When a neutral N vacancy in Hf4InN2 (Cmcm) (N-rich) is calculated with r²SCAN, the formation energy is 4.00 eV. We ran r²SCAN on Al₈Ag₈PoS₁₅ (C2) and found that its cell volume per atom is 21.8 A^3/atom.